Computed values

Crystal, Space group, Method, Result
Ca4Cu3In, Pmm2, r²SCAN, G 16.6 GPa; elastic modulus 43.3 GPa; ν 0.31; mass per unit volume 3.79 g/cm3; bulk modulus 37.0 GPa; universal anisotropy index A^U 0.80
Ca8Zn2P, C2/m, r²SCAN, plasma frequency ω_p 2.26 eV; root-mean-square Fermi velocity 3.26 ×10⁵ m/s; electrical resistivity times electron MFP 34.7 ×10⁻¹⁶ Ω m²; minimum unscreened plasma frequency 1.68 eV; maximum Drude plasma frequency 2.58 eV; product of resistivity and electron mean free path along the most favourable axis 27.9 ×10⁻¹⁶ Ω m²
BaCe2NiS5, I4/mcm, r²SCAN, ab-plane effective electron mass 5.2 m_e
CsNa2Be6(BO3)5, C2, r²SCAN, mean Cs Bader volume 38.5 Å3; mean Na Bader volume 8.9 Å3; mean Be Bader volume 1.3 Å3; mean B Bader volume 1.7 Å3; mean O Bader volume 16.3 Å3